NiCo₂Mn₃ (P4/mmm) by DFT (PBE) → ρ_calc 7.912 g cm⁻³, average nearest-neighbor distance 2.488 angstrom, a 2.882 angstrom, unit-cell parameter c 8.626 angstrom, mean distance between the manganese site and the 14 closest atoms 2.659 angstrom
WMoS2Se2 (P-6m2) by PBE+D3(BJ) → hole effective mass (harmonic mean over directions) 0.753 m₀, isotropic shear modulus μ (Hill approximation) 45.86 GPa, Young's modulus E in the Hill approximation 109.7 GPa, elastic stiffness constant C11 218.1 GPa, elastic stiffness constant C12 45.41 GPa
ScGaN2 (P4/mmm), -2.4% uniaxial strain along [100], other dimensions held by hybrid DFT (HSE06) → calculated E_gap 0.6 eV
Ge₂BiSb₃Te₈ (Pm), +1.5% biaxial (001) strain at constant perpendicular cell length by rev-vdW-DF2 → average nearest-neighbor distance 3.002 angstrom, shortest Ge nearest-neighbour distance 2.867 angstrom, longest center-to-vertex distance in the Ge coordination polyhedron 2.898 angstrom
Ni₂GeSi (Pmn2₁), -3.6% [100] uniaxial strain by DFT (PBE) → average volume per atom 13 Å³ per atom
SnTaS₂Se₂ (P6̄m2) by DFT (PBEsol) → calculated E_gap 0.0 eV
InGa₂PBi₂ (P3m1) by PET-OMat-S (machine-learned potential) → isotropic shear modulus μ (Hill approximation) 15.01 GPa, Young's modulus E in the Hill approximation 39.74 GPa, elastic stiffness constant C11 54.18 GPa, elastic stiffness constant C12 26.51 GPa, elastic stiffness constant C13 26.86 GPa, elastic stiffness constant C33 72.69 GPa
LiAgCl2 (P4/mmm) by DFT (PBEsol) → average volume per atom 19 Å³ per atom